DFT results

r2SCAN+rVV10 predicts that Hf4LiS7 (space group R3m) has a plasma energy along the b direction of 4.25 eV, a ħω_p,c of 0.07 eV and a largest plasma energy ħω_p along any direction of 4.25 eV.
r2SCAN+U predicts that NiTe2O5 (space group P-1) has an energy advantage of parallel spin alignment over the best alternative arrangement of -7.3 meV per magnetic atom.